Simulation summary

## Ca2Pd4InSb3 (space group P-4m2), neutral Sb-on-Ca antisite, 30-atom cell
BEEF-vdW results
density of states N(E) averaged over approximately E<sub>F</sub> ± 0.4 eV: 0.467 states/eV per atom

## CoPdO<sub>2</sub> delafossite, Li atom occupying a Co lattice site, 1 in 7
DFT (PBEsol) results
density of states N(E) averaged over approximately E<sub>F</sub> ± 0.4 eV: 0.594 states/eV per atom
spin polarization ratio near the Fermi energy: -4.65 %
largest single-site spin moment (m<sub>max</sub>): 0.043 Bohr magnetons

## AlRhIrMg (space group F-43m)
mBEEF results
density of states N(E) averaged over approximately E<sub>F</sub> ± 0.4 eV: 0.290 states/eV per atom

## A15 Mo<sub>3</sub>Si, In atom occupying a Si lattice site, 12.5% In
DFT (PBEsol) results
density of states N(E) averaged over approximately E<sub>F</sub> ± 0.4 eV: 0.491 states/eV per atom

## GaTiSr<sub>2</sub>O<sub>6</sub> (space group Fm-3m), neutral missing O atom, 30-atom cell
DFT (PBEsol) results
remark: doubtful: the average over energy may be far from the value at the Fermi level itself, and can even change the other way
density of states N(E) averaged over approximately E<sub>F</sub> ± 0.4 eV: 0.408 states/eV per atom

## GaPt<sub>3</sub>Ba<sub>3</sub> (space group P-1)
DFT (PBEsol) results
density of states N(E) averaged over approximately E<sub>F</sub> ± 0.4 eV: 0.457 states/eV per atom

## NbHf<sub>2</sub>C<sub>3</sub> (space group I4/mmm), neutral missing Hf atom, 30-atom cell
DFT (PBEsol) results
density of states N(E) averaged over approximately E<sub>F</sub> ± 0.4 eV: 0.264 states/eV per atom

## Co<sub>4</sub>Mn<sub>4</sub>SiGe<sub>3</sub> (space group Pm)
DFT (PBEsol) results
remark: doubtful: the average over energy may be far from the value at the Fermi level itself, and can even change the other way
density of states N(E) averaged over approximately E<sub>F</sub> ± 0.4 eV: 0.655 states/eV per atom

## Rh<sub>7</sub>Ti (space group Fm-3m)
rSCAN results
density of states N(E) averaged over approximately E<sub>F</sub> ± 0.4 eV: 0.962 states/eV per atom

## Al<sub>3</sub>Ru<sub>2</sub> (space group I4/mmm), Pt atom occupying an Al lattice site (next to 6 Al and 8 Ru), 6.67% Pt
DFT (PBEsol) results
density of states N(E) averaged over approximately E<sub>F</sub> ± 0.4 eV: 0.281 states/eV per atom

## La<sub>4</sub>CaSe<sub>5</sub> (space group I4/m)
hybrid DFT (HSE06) results
density of states N(E) averaged over approximately E<sub>F</sub> ± 0.4 eV: 0.397 states/eV per atom

## Al<sub>2</sub>CuSe<sub>4</sub> (space group P-42m), neutral missing Se atom, 28-atom cell
DFT (LDA) results
density of states N(E) averaged over approximately E<sub>F</sub> ± 0.4 eV: 0.409 states/eV per atom